baddeleyite (ZrO2), Ta at the Zr position, x_Ta = 25%; PBE (remark: doubtful); net μ_spin per cell: 0.103 μ_B; largest local magnetic moment (spin contribution): 0.025 μ_B
ordered Ge1.5Si1.5N4 (R3), neutral N-site vacancy (next to 2 Ge and 1 Si), supercell of 28 atoms; PBEsol (remark: doubtful: the moment doesn't fit the electron count, so bands are partly filled on this k-mesh); net μ_spin per cell: 0.854 μ_B; largest local magnetic moment (spin contribution): 0.155 μ_B
β-Ge3N4, neutral N self-interstitial, supercell of 28 atoms; TPSS; net μ_spin per cell: 1 μ_B; largest local magnetic moment (spin contribution): 0.323 μ_B
ordered Al0.75In0.25N (Pm-3m), C at the N position (next to 6 Al), x_C = 12.5%; LDA (remark: doubtful: the moment doesn't fit the electron count, so bands are partly filled on this k-mesh); net μ_spin per cell: 0.716 μ_B; largest local magnetic moment (spin contribution): 0.120 μ_B
YScTa2O8 (P2), neutral Sc-on-Ta antisite defect (site 2 of 2), supercell of 24 atoms; PBEsol; net μ_spin per cell: 2 μ_B; largest local magnetic moment (spin contribution): 0.368 μ_B
CdInAlO4 (R3m), Pb substituting for In, under +1.5% of biaxial strain in the (0001) plane (on the ordered crystal's own axes), 1 in 4; PBE+D3 (remark: doubtful); net μ_spin per cell: 0.125 μ_B; largest local magnetic moment (spin contribution): 0.061 μ_B
GeSiO4 (C2), P substituting for O (site 2 of 5), 1 in 24; PBE; net μ_spin per cell: 1.001 μ_B; largest local magnetic moment (spin contribution): 0.384 μ_B
β-AlF3, Si at the Al position (site 1 of 2), substituted fraction x = 1/6; PBE; net μ_spin per cell: 1 μ_B; largest local magnetic moment (spin contribution): 0.260 μ_B
wurtzite CdSe (P63mc), neutral Cd-site vacancy, supercell of 36 atoms; PBE+D3(BJ) (remark: doubtful); net μ_spin per cell: 0.499 μ_B; largest local magnetic moment (spin contribution): 0.100 μ_B
vacancy-ordered double perovskite Cs2PtCl6, neutral Pt-site vacancy, supercell of 36 atoms; PBEsol; net μ_spin per cell: 4 μ_B
ordered W0.25Mo0.75S2 (P-6m2), Sb at the W position, substituted fraction x = 1/4; PBE+D3(BJ) (remark: doubtful); net μ_spin per cell: 0.905 μ_B; largest local magnetic moment (spin contribution): 0.152 μ_B
CdMnTe2 (Cm), neutral Te interstitial, 32-atom cell; PBEsol; net μ_spin per cell: 0.000 μ_B; largest local magnetic moment (spin contribution): 4.103 μ_B